First-principles data

* Pd<sub>2</sub>Ni (Immm), (110) slab, 10.8 Å film: DFT-r2SCAN vacuum work function 4.84 eV